CrTiCN [Pmmm], +1.2% biaxial strain in the (001) plane | PET-OMat-S (machine-learned potential) | V/N: 9.7 Å³/atom
monoclinic potassium sodium chloride (K<sub>4</sub>NaCl<sub>5</sub>) [C2/m] | SevenNet-l3i5+D3(BJ) (machine-learned potential) | V/N: 28.7 Å³/atom